Simulation summary

formula, system, functional, result
the first transition state in the aqueous oxidation of the Si-H bond of Si(SiH3)(OH)2-H (a cluster model of silicon) by H2O2 with HCl, "3 further explicit waters, etchant at 1 mol/L, its parts already together, multistep oxidation; at this point: Si-O forms and 2 H transfers", ωB97M-V/SMD//B3LYP-D4, Wiberg bond index (WBI) for the Si-H bond to the departing group 0.86; IAO-derived charge of the silicon center 1.16 e; IAO atomic charge on the departing H atom -0.18 e; bond order (Wiberg) of the nascent Si–O bond 0.41
"second transition state in the aqueous oxidation of the Si-H bond of Si-H at a corner of a ten-atom cage cut from silicon and capped with H, as on a (111) face (a cluster model of silicon) by H2O2 with F⁻", "3 further explicit waters, etchant at 1 mol/L, its parts already together, multistep oxidation; at this point: H-O forms, Si-H breaks, O-O breaks and H transfer", ωB97M-V/SMD//B3LYP-D4, Wiberg bond index (WBI) for the Si-H bond to the departing group 0.65; IAO-derived charge of the silicon center 0.40 e; IAO atomic charge on the departing H atom -0.10 e
the intermediate in the aqueous cleavage of the Si-H bond of Si(OSiH3)(SiH3)2-H (a cluster model of silicon's native oxide) by NH2O⁻, "3 further explicit waters, etchant at 1 mol/L, associative path; at this point: adduct", ωB97M-V/SMD//B3LYP-D4, Wiberg bond index (WBI) for the Si-H bond to the departing group 0.87; IAO-derived charge of the silicon center 0.71 e; IAO atomic charge on the departing H atom -0.19 e